Calculated properties

| Formula | Symmetry | System | Method | Remark | Result |
|---|---|---|---|---|---|
| PdPt3Pb4 | P-3m1 | (11-20) surface, slab: large | RPBE | - | adsorption energy of H by RPBE -0.28 eV; adsorption energy of S by RPBE -0.48 eV; adsorption energy of H less that of S by RPBE 0.20 eV |
| Ni7Pt4Te | I4/mmm | (001) surface, slab: large | RPBE | - | adsorption energy of H by RPBE 0.02 eV |
| orthorhombic Nb14S5 | Pnma | (100) surface plane | RPBE | - | adsorption energy of H by RPBE -0.91 eV |
| monoclinic Pr2IrCu | P21/m | (001) surface plane | RPBE | relaxed again to a volume 9% larger than its try's | adsorption energy of H by RPBE -0.37 eV |
| tetragonal Mg2Ti2Ru | I4/mmm | (001) surface plane, slab: large | RPBE | - | adsorption energy of H by RPBE -0.03 eV; adsorption energy of CO by RPBE -1.51 eV; adsorption energy of H less that of CO by RPBE 1.48 eV |
| orthorhombic Mn3FeGe2 | Ibam | (010) surface plane | RPBE | - | adsorption energy of H by RPBE 0.27 eV; adsorption energy of OH by RPBE -0.23 eV; adsorption energy of H less that of OH by RPBE 0.51 eV |
| rhombohedral Ca3Si8H | R-3m | (0001) surface plane | RPBE | - | adsorption energy of H by RPBE 0.15 eV; adsorption energy of OH by RPBE -1.07 eV; adsorption energy of H less that of OH by RPBE 1.21 eV |
| trigonal Ir2Pt | P-3m1 | (0001) surface plane, slab: large | RPBE | - | adsorption energy of H by RPBE -0.20 eV; adsorption energy of OOH by RPBE 4.17 eV; adsorption energy of H less that of OOH by RPBE -4.37 eV |
| hexagonal TiWC2 | P63/mmc | (10-10) surface plane | RPBE | - | adsorption energy of H by RPBE -0.68 eV |
| trigonal Pd2Ta5Mo2N6 | P3m1 | (0001) surface plane | RPBE | - | adsorption energy of H by RPBE -0.19 eV |
| IrPd3Sb4 | P-3m1 | (10-11) surface, slab: large | RPBE | - | adsorption energy of H by RPBE 0.34 eV; adsorption energy of S by RPBE -0.17 eV; adsorption energy of H less that of S by RPBE 0.51 eV |
| η-diiron carbide | - | (011) surface plane, slab: large | RPBE | - | adsorption energy of H by RPBE 0.11 eV |
| monoclinic NbRh4Ga3 | P21/m | (001) surface plane | RPBE | - | adsorption energy of H by RPBE -0.06 eV |
| K2CaSnO4 | C2/m | (31-1) surface | RPBE | relaxed again to a volume 8% larger than its try's | adsorption energy of H by RPBE -0.12 eV |
| TiPt2Cd | Pmma | (001) surface | RPBE | - | adsorption energy of H by RPBE 0.18 eV |
| Y26Ni4Co9PdSi13I25 | R3 | (0001) surface | RPBE | - | adsorption energy of H by RPBE -0.02 eV |